First-principles data

Q: What does DFT-PBEsol give for orthorhombic AlGa₃P₃Sb in No. 38?
A: The K_0 is 72 GPa.

Task: estimate the PET-OMat-S (machine-learned potential) result for cubic Li₂NaAs in No. 225.
Answer: K_0 33 GPa

Task: estimate the PET-OMAD-S (machine-learned potential) result for monoclinic Nb₄As₃P in No. 5.
Answer: K_0 161 GPa

Q: What does SevenNet-l3i5 (machine-learned potential) give for NiPd3Ag in C2/c?
A: The K_0 is 163 GPa.

Task: estimate the rVV10 result for orthorhombic MgSn₃O₄ in No. 38.
Answer: K_0 34 GPa

Q: What does DFT-PBEsol give for tetragonal Zr₂Si₃C₄Ge in No. 119?
A: The K_0 is 146 GPa.

Q: What does PBE0-1/3 give for trigonal WSnSrO₆ in No. 149?
A: The K_0 is 99 GPa.

Q: What does DFT-PBEsol give for hexagonal InRe in No. 191?
A: The K_0 is 168 GPa.